Computed values

Formula  System  Method  Remark  Result
a-InGaZnO (In:Ga:Zn = 10:1:1)  O atom (bonded to 2 In and 2 Ga; 3.37 Å from the defect) at interstitial H (charge -1; as H on metal; nearest metals In at 1.8 Å, In at 2.7 Å, In at 2.7 Å, In at 3.1 Å and In at 3.1 Å)  HSE06 on r2SCAN geometries  such values missed their lab check; a learned potential made the glass; usually not the lowest form at this charge; the sign means little, as η is near 1  ¹⁷O quadrupole coupling constant (C_Q) -1.56 MHz
amorphous InGaZnO4 quenched at 270 K/ps  O atom (bonded to 2 In, 1 Ga and 1 Zn at 1.86 to 2.42 Å), defect-free, quenched sample 7  LAK on r2SCAN geometries  such values missed their lab check; a learned potential made the glass  ¹⁷O quadrupole coupling constant (C_Q) 3.30 MHz
a-GaZnO (Ga:Zn = 1:1)  O atom (bonded to 3 Ga at 1.85 to 1.87 Å), defect-free, quenched sample 2  r2SCAN  such values missed their lab check; a learned potential made the glass  ¹⁷O quadrupole coupling constant (C_Q) 4.82 MHz; EFG asymmetry parameter η 0.65
a-InGaZnO (In:Ga:Zn = 2:1:2)  O atom (bonded to 3 In and 1 Ga at 1.92 to 2.45 Å), defect-free, quenched sample 1  r2SCAN  such values missed their lab check; a learned potential made the glass  ¹⁷O quadrupole coupling constant (C_Q) 3.15 MHz; EFG asymmetry parameter η 0.40
amorphous In-Ga oxide (In:Ga = 3:1)  O atom (bonded to 4 In; 3.04 Å from the defect) at an O vacancy holding two H (charge +2; as one H on metal and a hydroxyl; the missing O was bonded to 3 In; nearest metals In at 1.8 Å, In at 2.2 Å, In at 2.3 Å, In at 3.7 Å and In at 3.7 Å)  LAK on r2SCAN geometries  such values missed their lab check; a learned potential made the glass  ¹⁷O quadrupole coupling constant (C_Q) -0.16 MHz
amorphous In-Ga oxide (In:Ga = 1:1)  O atom (of a hydroxyl; neighbours Ga at 1.92 Å (which has 5 O), In at 2.21 Å (4 O), In at 2.65 Å (7 O); H at 1.013 Å; 1.01 Å from the defect) at interstitial H (charge -1; as a hydroxyl; nearest metals Ga at 2.3 Å, In at 2.5 Å, In at 2.7 Å, In at 2.7 Å and In at 2.9 Å)  r2SCAN  such values missed their lab check; a learned potential made the glass; metals trap two of the electrons, and in HSE06 such forms are almost never as stable as charge +1; the sign means little, as η is near 1  ¹⁷O quadrupole coupling constant (C_Q) 3.44 MHz; EFG asymmetry parameter η 0.92
amorphous In-Ga-Zn oxide (In:Ga:Zn = 4:2:3)  O atom (bonded to 3 In and 1 Ga; 2.79 Å from the defect) at an O vacancy (charge +2; the missing O was bonded to 3 In and 1 Ga; nearest metals In at 2.0 Å, In at 2.4 Å, In at 2.7 Å, Ga at 2.9 Å and In at 3.2 Å)  HSE06 on r2SCAN geometries  such values missed their lab check; a learned potential made the glass  ¹⁷O quadrupole coupling constant (C_Q) -2.82 MHz
a-InGaZnO (In:Ga:Zn = 2:1:1)  O atom (bonded to 3 In and 1 Zn; 3.08 Å from the defect) at an O vacancy (charge 0; the missing O was bonded to 3 In and 1 Zn; nearest metals Zn at 1.7 Å, In at 1.8 Å, In at 2.2 Å, In at 2.6 Å and Zn at 3.5 Å)  HSE06 on r2SCAN geometries  such values missed their lab check; a learned potential made the glass  ¹⁷O quadrupole coupling constant (C_Q) 1.69 MHz
a-InGaZnO (In:Ga:Zn = 3:1:2)  O atom (bonded to 4 In; 3.61 Å from the defect) at interstitial H (charge -1; as a hydroxyl; nearest metals In at 2.4 Å, In at 2.5 Å, Ga at 2.6 Å, Zn at 2.7 Å and Zn at 2.8 Å)  r2SCAN  such values missed their lab check; a learned potential made the glass; metals trap two of the electrons, and in HSE06 such forms are almost never as stable as charge +1  ¹⁷O quadrupole coupling constant (C_Q) -0.90 MHz; EFG asymmetry parameter η 0.33
a-InGaZnO (In:Ga:Zn = 2:2:1)  O atom (bonded to 2 In and 1 Zn; 3.34 Å from the defect) at interstitial H (charge -1; as H on metal; nearest metals In at 1.7 Å, In at 3.1 Å, In at 3.2 Å, Ga at 3.4 Å and Ga at 3.5 Å)  LAK on r2SCAN geometries  such values missed their lab check; a learned potential made the glass; usually not the lowest form at this charge; includes a lasting rearrangement of the glass  ¹⁷O quadrupole coupling constant (C_Q) 4.42 MHz
a-InZnO (In:Zn = 1:3)  O atom (bonded to 2 In and 2 Zn; 2.70 Å from the defect) at an O vacancy holding two H (charge 0; as two H on metals; the missing O was bonded to 1 In and 3 Zn; nearest metals Zn at 2.1 Å, Zn at 2.1 Å, Zn at 2.3 Å, In at 2.3 Å and Zn at 3.2 Å)  LAK on r2SCAN geometries  such values missed their lab check; a learned potential made the glass  ¹⁷O quadrupole coupling constant (C_Q) 3.47 MHz
amorphous In2O3  O atom (bonded to 4 In; 3.00 Å from the defect) at an O vacancy (charge 0; the missing O was bonded to 3 In; nearest metals In at 1.5 Å, In at 1.8 Å, In at 3.0 Å, In at 3.6 Å and In at 3.7 Å)  r2SCAN  such values missed their lab check; a learned potential made the glass  ¹⁷O quadrupole coupling constant (C_Q) -2.71 MHz; EFG asymmetry parameter η 0.32
a-InGaZnO (In:Ga:Zn = 2:3:1)  O atom (bonded to 2 In and 1 Ga; 3.30 Å from the defect) at an O vacancy (charge 0; the missing O was bonded to 1 In and 3 Ga; nearest metals In at 1.8 Å, Ga at 2.0 Å, Ga at 2.3 Å, Ga at 2.3 Å and Zn at 3.5 Å)  r2SCAN  such values missed their lab check; a learned potential made the glass  ¹⁷O quadrupole coupling constant (C_Q) 5.26 MHz; EFG asymmetry parameter η 0.50
a-InGaZnO (In:Ga:Zn = 1:3:2)  O atom (bonded to 1 In, 1 Ga and 1 Zn; to 2 In and 1 Zn without the defect; 2.68 Å from the defect) at interstitial H (charge -1; as H on metal; nearest metals Zn at 1.9 Å, In at 1.9 Å, Ga at 2.6 Å, In at 2.8 Å and Zn at 2.8 Å)  r2SCAN  such values missed their lab check; a learned potential made the glass; usually not the lowest form at this charge; includes a lasting rearrangement of the glass  ¹⁷O quadrupole coupling constant (C_Q) 5.39 MHz; EFG asymmetry parameter η 0.28
amorphous In-Ga-Zn oxide (In:Ga:Zn = 1:3:6)  O atom (bonded to 1 In and 2 Zn; 3.36 Å from the defect) at an O vacancy holding one H (charge -1; as H on metal; the missing O was bonded to 2 In, 1 Ga and 1 Zn; nearest metals In at 2.0 Å, Zn at 2.0 Å, Ga at 2.5 Å, In at 2.6 Å and Zn at 3.1 Å)  HSE06 on r2SCAN geometries  such values missed their lab check; a learned potential made the glass; the structure isn't a minimum in HSE06; metals trap two of the electrons, and in HSE06 such forms are almost never as stable as charge +1; includes a lasting rearrangement of the glass  ¹⁷O quadrupole coupling constant (C_Q) 5.02 MHz
amorphous Ga2O3  O atom (bonded to 3 Ga; 1.89 Å from the defect) at an O vacancy (charge 0; the missing O was bonded to 3 Ga; nearest metals Ga at 1.3 Å, Ga at 1.8 Å, Ga at 1.9 Å, Ga at 3.2 Å and Ga at 3.4 Å)  r2SCAN  such values missed their lab check; a learned potential made the glass; includes a lasting rearrangement of the glass  ¹⁷O quadrupole coupling constant (C_Q) 4.58 MHz; EFG asymmetry parameter η 0.70
a-InGaZnO (In:Ga:Zn = 3:1:1)  O atom (bonded to 2 In and 2 Ga; 3.76 Å from the defect) at an O vacancy holding one H (charge +1; as H on metal; the missing O was bonded to 1 In and 3 Zn; nearest metals In at 2.0 Å, Zn at 2.1 Å, Zn at 2.2 Å, Zn at 2.7 Å and Zn at 3.2 Å)  HSE06 on r2SCAN geometries  such values missed their lab check; a learned potential made the glass  ¹⁷O quadrupole coupling constant (C_Q) 3.80 MHz
amorphous In-Ga-Zn oxide (In:Ga:Zn = 5:1:3)  O atom (bonded to 1 Ga and 2 Zn; 2.74 Å from the defect) at interstitial H (charge -1; as H on metal; nearest metals Zn at 1.6 Å, Zn at 1.7 Å, Zn at 2.9 Å, In at 2.9 Å and Ga at 3.0 Å)  LAK on r2SCAN geometries  such values missed their lab check; a learned potential made the glass; usually not the lowest form at this charge; the sign means little, as η is near 1  ¹⁷O quadrupole coupling constant (C_Q) -4.39 MHz
a-InGaZnO (In:Ga:Zn = 1:1:2)  O atom (bonded to 1 In and 3 Zn; 2.61 Å from the defect) at interstitial H (charge -1; as a hydroxyl; nearest metals Zn at 2.3 Å, In at 2.5 Å, In at 2.8 Å, Zn at 2.8 Å and Ga at 3.1 Å)  LAK on r2SCAN geometries  such values missed their lab check; a learned potential made the glass; it may ionize in a larger cell; metals trap two of the electrons, and in HSE06 such forms are almost never as stable as charge +1; includes a lasting rearrangement of the glass  ¹⁷O quadrupole coupling constant (C_Q) 1.25 MHz